DFT results

SnSi3O8 (No. 71) was studied in PBEsol, where its theoretical largest gap near EF equals 3.225 eV and its theoretical energy gap between occupied and unoccupied states equals 3.225 eV.
A neutral sulfur monovacancy (V_S) (site 3 of 3) in Cd6ZnS7 (No. 146) (28-atom cell) was studied in PBE+D3, where its theoretical largest gap near EF equals 1.852 eV and its theoretical energy gap between occupied and unoccupied states equals 1.852 eV.
Within PBE, a neutral potassium monovacancy (V_K) in K2TaNbO6 (No. 225) (40-atom cell) is found to have a theoretical largest gap near EF of 1.998 eV and a theoretical energy gap between occupied and unoccupied states of 0.000 eV. In the lab, undoped KTa0.5Nb0.5O3 (alloy) shows a band gap of 3.6 eV.
Germanium-site gallium (Ga_Ge) (site 2 of 2) in Zr3Ge3N8 (No. 5) (1 in 6) was studied in HSEsol, where its theoretical largest gap near EF equals 2.061 eV, its theoretical energy gap between occupied and unoccupied states equals 0.280 eV, its total magnetic moment per cell equals 1 μ_B and its max. atomic spin moment ms equals 0.259 μ_B.